DFT results

With HSE06 on r2SCAN+rVV10 geometries, we obtain for hexagonal MoTe2 (2H, P63/mmc) with 6.25% Sb occupancy of the Te site (1.6×10²¹ Sb atoms/cm³) (non-SOC calculation, bulk layered phase, ordered array of charge-neutral dopants, undoped lattice constants from r2SCAN+rVV10) (remark: not checked against measurements; its carriers are neither clearly free nor bound) a dopant-induced CB edge shift (host-core reference) of 0.062 eV, an unfolded weight at the conduction band edge Ec of 96 % and a Sb character of the CBM of 1.2 %.
With HSE06 on r2SCAN geometries, we obtain for diamond (space group Fd-3m) doped with 1.56 at.% substitutional indium on carbon sites (2.8×10²¹ atoms/cm³) (periodically doped with neutral impurities, r2SCAN cell parameters from before doping, excluding SOC) (remark: not checked against measurements) a dopant-induced CB edge shift (host-core reference) of 0.048 eV, an unfolded weight at the conduction band edge Ec of 89 %, an In character of the CBM of 3.7 % and a conduction band edge spin splitting (minority minus majority) of 0.018 eV.